Computed values

Pt2Co5NiGe4 [Fmm2]; DFT (PBEsol); mean Co–neighbor distance (9 nearest neighbors) 2.523 angstrom